Computed values

PBEsol+D3(BJ) run on trigonal AsGa6P3Sb2 (P3m1), neutral vacancy on the Ga sublattice (V_Ga) (site 4 of 6), 36-atom supercell (remark: doubtful: the moment doesn't fit the electron count, so bands are partly filled on this k-mesh) finished: total magnetization of the cell = 1.632 Bohr magnetons, largest atomic spin magnetic moment = 0.364 Bohr magnetons